First-principles data

We ran transition-state theory on r2SCAN+rVV10 on the reaction Si-O + NH3 → Si-NH2 + H-O of one molecule with one Si-O bond in amorphous CaMgSi2O6 (at one 1.7 Å bond picked for a low transition state, with the attacked Si bonded to 5 O, and the leaving O to 2 Si at an angle of 126° to the bond) (remark: not checked against measurements; a learned potential made the glass; other bonds change too; may be several orders of magnitude too high; the search is unsure in glasses with a metal; rough, as the saddle's unstable mode wasn't resolved; no tunnelling or back reaction) and found that its log₁₀ k_eff (effective rate per bond in s⁻¹, equilibrium with 1 bar gas, 25 °C) is -15.1.